BGaP₂ (P3m1, trigonal), (11-20) surface plane, film thickness 8.7 Å / LDA / electron affinity 4.59 eV
CoITe (C2/m, monoclinic), two-dimensional (2D) nanosheet, 3L / HSEsol / electron affinity 4.14 eV
ordered Mg₀.₅Hg₀.₅Te (Pmn2₁, orthorhombic), (100) surface plane, film thickness 6.9 Å / SCAN+rVV10 / electron affinity 3.79 eV
ordered W₀.₂₅Mo₀.₇₅SeTe, neutral Mo antisite on the Se site (Mo_Se) (site 3 of 4) in a sheet, 72-atom simulation cell / r²SCAN+D3(BJ)-ATM (remark: doubtful: the cell isn't fully relaxed) / electron affinity 4.66 eV
Sr2Zn3O5, (010) film, about 8 Å thick (on the ordered crystal's own axes), with Cd for the outermost Zn / r2SCAN / electron affinity 2.80 eV
FO₇Ta₃ (Cmmm, orthorhombic), (010) surface plane, film thickness 16.0 Å / HSE06 / electron affinity 2.76 eV
ordered Ga₀.₅Al₀.₅P (R-3m, rhombohedral), (11-20) surface plane, film thickness 9.6 Å / HSE06 / electron affinity 4.09 eV
ZrO2 (C2/m), (010) surface, 16.3 Å film / r2SCAN / electron affinity 2.43 eV [experiment: ZrO2 (phase not stated): electron affinity = 2.5 eV]
RbNa2AuO2 (Pnnm), (100) surface, 11.2 Å film / LDA / electron affinity 2.31 eV
Cl₂FRb (Cm, monoclinic), (010) surface plane, film thickness 4.6 Å / GAM / electron affinity 3.43 eV
PdSrTe₃Zr (P2₁/m, monoclinic), (010) surface plane, film thickness 8.2 Å / HSE06 / electron affinity 3.60 eV
CuO₂Rb (Cmcm, orthorhombic), (100) surface plane, film thickness 12.1 Å / HISS / electron affinity 2.26 eV